compound; theory; remark; excess energy of Cl on a substitutional site over the most favorable Cl configuration there [eV]; E(Cl interstitial or interstitialcy) − E(most stable Cl state there) [eV]
bulk diffusion of chlorine in bcc molybdenum; DFT (r2SCAN); this method missed its lab check; 0.00; 2.98